According to PBE+D3, Al2AsSb in #156 has a bulk modulus K of 59 GPa. At the DFT (PBEsol) level, Bi3La in #221 shows a bulk modulus K of 59 GPa. According to MACE-MPA-0 (machine-learned potential), As5GaIn5Sb in #8 has a bulk modulus K of 50 GPa. At the PET-OMAD-S (machine-learned potential) level, Ge in #221 (at 10 GPa) shows a bulk modulus K of 126 GPa. Experimentally, Ge (diamond structure, Fd-3m) at ambient pressure has a bulk modulus of 77 GPa (single crystal). At the DFT (PBEsol) level, Ag3NbS4 in #215 shows a bulk modulus K of 30 GPa. According to DFT (PBEsol), hexagonal close-packed Al has a bulk modulus K of 79 GPa. As measured, Al (Fm-3m) has a bulk modulus of 70 GPa (approximate). According to DFT (PBEsol), HfOS in #198 has a bulk modulus K of 154 GPa. According to MEAM (force field), 3C-CSi in #216 has a bulk modulus K of 230 GPa. In experiments on it, the bulk modulus is 225 GPa (β (3C), 298 K, from elastic constants).